Al₂Co₃W in P4/mmm, tetragonal
functional: DFT-PBEsol
formation enthalpy: -0.41 eV per atom

AuHfZn₂ in Fm3̄m, cubic
functional: DFT-HSE06
cell volume per atom: 16.5 Å³ per atom

AlAsIn₃P₂Sb in P1, triclinic, +1% uniaxial strain parallel to [010]
functional: DFT-r2SCAN
energy difference ΔE with respect to the unstrained lattice: 0.506 meV/atom
σ_uniaxial (tensile > 0): 0.606 GPa

Al₈N₅P₃ in P3m1, trigonal, in the unit cell of Ga₈N₅P₃
functional: DFT-HSE06
density of states N(E) averaged over approximately EF ± 0.4 eV: 0.019 states/eV per atom

FNdO in P4/nmm, tetragonal
functional: HISS
largest on-site spin moment: 2.880 μ_B

GaO₄Ta in F4̄3m, cubic
functional: LDA+U
remark: doubtful
reciprocal of the direction-averaged inverse hole effective mass: 3.045 m_e

PbZn3S4 in P-43m
functional: DD-r2SCANH
computed band-gap energy: 1.90 eV

MgCd2HgSe4 in Amm2
functional: r2SCAN+D3(BJ)
reciprocal of the direction-averaged inverse hole effective mass: 0.231 m_e

AlB₄Zr in Pmma, orthorhombic, 2/2 SL
functional: DFT-HSE06
formation enthalpy: -0.50 eV per atom

MgZn3O2S2 in Pmm2
functional: DFT-HSE06
remark: doubtful: the cell and its end members may not have kept one structure
ΔE_mix vs. Pmmn Mg₂OS and Pmmn Zn₂OS: -40.02 meV/atom

LaTiPt2Ga in I-4m2
functional: optB86b-vdW
density of states N(E) averaged over approximately EF ± 0.2 eV: 0.911 states/eV per atom

HP-Bi₂O₃, +1.6% equibiaxial strain in (0001)
functional: GW (G₀W₀@r2SCAN)
computed band-gap energy: 2.48 eV
expt.: unstrained Bi2O3 (P21/c): band gap 2.8 eV (approximate)